Computed values

r²SCAN on rescaled RPBE geometries predicts that vacancy-trapped argon in cobalt metal (Co) in #225 (ferromagnetic, vacancies at their equilibrium concentration, Ar at 1 bar, compounds excluded) (remark: not checked against measurements; this functional tends to overestimate metals' moments) has a log10 of the equilibrium concentration of dissolved Ar in atoms per host atom at 100 °C of -116.2, a log10 of the equilibrium concentration of dissolved Ar in atoms per host atom at 400 °C of -67.1 and a log10 of the equilibrium concentration of dissolved Ar in atoms per host atom at 800 °C of -44.3.